crystal & case & functional & remark & result \\
\hline
α-cristobalite SiO2(101) with 4.9 single silanols per nm² & F atom (bonded to Ti; accepting an H bond from O; one of 4 alike) of intact adsorbed TiF4, coverage 0.61 per nm² & r2SCAN+rVV10 & - & bond length F-Ti 1.81 Å; hydrogen-bond length from H to its acceptor (accepted from O) 1.73 Å; height above the adsorbate-free surface's top heavy atom 0.7 Å \\
bare TiSi$_{2}$ (001) substrate (C54 phase) & F atom (bonded to Ti of the surface; one of 2 alike) of reacted MoF6 (split into F4Mo (on Si and Ti) and 2 × F (on Ti)), θ = 0.64 nm⁻² & r2SCAN+rVV10 & the thin slab distorts; the surface is metastable, as it has a lower form; other products may be lower & bond length F-Ti (to the surface) 1.79 Å; height above the adsorbate-free surface's top heavy atom 1.9 Å \\